MACE-MPA-0 (machine-learned potential) predicts that RbK4LiAs2 (R-3m) has a softest optical mode frequency at q = 0 (negative if unstable) of 46.08 cm⁻¹. PET-OMat-S+D3(BJ) (machine-learned potential) predicts that SrCaZnP<sub>2</sub> (Cmc2<sub>1</sub>) has a softest optical mode frequency at q = 0 (negative if unstable) of 86.96 cm⁻¹. DFT-PBEsol predicts that Sr<sub>3</sub>Ta<sub>2</sub>HfO<sub>9</sub> (P-3m1) has a softest optical mode frequency at q = 0 (negative if unstable) of 69.31 cm⁻¹. MACE-MPA-0 (machine-learned potential) gives CuAlO<sub>2</sub> (copper aluminum oxide) (R3m) a softest optical mode frequency at q = 0 (negative if unstable) of 101.3 cm⁻¹. EAM (force field) predicts that TiPdAu<sub>6</sub> (C2/m) has a softest optical mode frequency at q = 0 (negative if unstable) of 50.89 cm⁻¹. PET-MAD-S 1.6 (machine-learned potential) gives Li<sub>2</sub>HgSiSSe<sub>3</sub> (Cm) a softest optical mode frequency at q = 0 (negative if unstable) of 44.34 cm⁻¹. DFT-PBEsol predicts that LaTlTe<sub>2</sub> (R-3m) has a softest optical mode frequency at q = 0 (negative if unstable) of 46.00 cm⁻¹, a mean high-frequency relative permittivity of 9.929 and a n<sub>∞</sub> (orientational average) of 3.151. DFT (LDA) predicts that CO<sub>2</sub> (carbon dioxide) (Pbcn) (under 3 GPa pressure) has a softest optical mode frequency at q = 0 (negative if unstable) of 16.96 cm⁻¹.